Simulation summary

crystal; system; theory; result
the reactant complex of the gas-phase oxidative addition Rh(EtCp) + H2O → RhH(EtCp)(OH); triplet; ωB97X-D3(BJ); "O-H distance (bond that the reaction breaks) 0.97 Å; O-H Mayer bond order (bond that the reaction breaks) 0.97; Rh-O distance (bond that the reaction forms) 2.28 Å; Rh-O Mayer bond order (bond that the reaction forms) 0.23; Rh-H distance (bond that the reaction forms) 2.70 Å; Rh-H Mayer bond order (bond that the reaction forms) 0.00"
the gas-phase oxidative addition Rh(C2H4)(acac) + CH3OH → RhH(C2H4)(CH3O)(acac); acac: acetylacetonate; ωB97X-D3(BJ); "O-H distance (broken bond, in the product) 2.65 Å; O-H Mayer bond order (broken bond, in the product) 0.02; Rh-O distance (new bond in the product) 1.94 Å; Rh-O Mayer bond order (new bond in the product) 0.78; Rh-H distance (new bond in the product) 1.49 Å; Rh-H Mayer bond order (new bond in the product) 0.94"